DFT results

[r²SCAN] Fr2SnI4 (space group I4/mmm), (100) surface plane, film thickness 9.2 Å: surface energy = 0.09 J/m2
[HSE12s] CoPt3 (space group R-3m), (11-20) surface plane, film thickness 4.1 Å: density of states within about 0.2 eV of the Fermi level = 0.297 states/eV per atom, spin polarisation near the Fermi level = -17.76 %, largest spin moment on one atom = 2.616 μB
[PBEsol] Li2Cd2Ag (space group P4/m): computed band gap = 0.00 eV
[r²SCAN] MgMo2Rh3 (space group P4/mmm): volume = 14.6 Å³/atom
[PBEsol] MgSc2InN (space group P4/mmm), neutral H interstitial, 30-atom cell, from the pure elements: formation energy = -0.02 eV
[r2SCAN+rVV10] V3C2 (space group Cmcm), (010) surface plane, film thickness 9.3 Å: work function = 4.78 eV
[PBEsol] melilite-type Ca2CoSi2O7, Na at the Ca position, substitution level 1/8: computed widest gap near the Fermi level = 0.867 eV, computed gap between filled and empty levels = 0.000 eV
[r²SCAN] Li3SrNb4O12 (space group Im-3), P at the O position, substitution level 1/24: density of states within about 0.4 eV of the Fermi level = 0.103 states/eV per atom
[GAM] CoPdSi4 (space group R-3m), (11-20) surface plane, film thickness 7.7 Å: work function = 4.79 eV
[r²SCAN] MnFe4Co6Ge (space group Imm2): net magnetic moment = 2.08 μB/atom
[r²SCAN] Ag3CuAl2 (space group P4mm): lattice constant a = 2.967 Å, lattice constant c = 10.58 Å, density = 7.866 g/cm³, mean distance to the nearest neighbour = 2.668 Å, shortest distance between two atoms = 2.501 Å
[HSE06] ordered Ga0.4Al0.6As0.8Sb0.2 (space group Imm2), neutral F interstitial, 30 atoms/cell: computed widest gap near the Fermi level = 1.114 eV, computed gap between filled and empty levels = 0.000 eV
[PBEsol] SrTiF6 (space group R-3m): elastic constant C33 = 119.9 GPa, elastic constant C44 = 18.38 GPa, Poisson's ratio (Hill average) = 0.386, longitudinal speed of sound in a polycrystal = 4.557 km/s, transverse speed of sound in a polycrystal = 1.966 km/s, elastic Debye temperature = 282.2 K
[r²SCAN] Sc4Pd2Al (space group R-3m): density of states within about 0.4 eV of the Fermi level = 0.739 states/eV per atom
[r²SCAN] FrGaS2 (space group C2/c), (100) surface plane, film thickness 10.3 Å: electron affinity = 2.18 eV
[PBEsol+DMFT] ScFeIrRh (space group F-43m), (110) surface plane, film thickness 8.7 Å: largest lasting moment of a d shell in the paramagnet = 2.858 μB, largest instantaneous moment of a d shell = 3.013 μB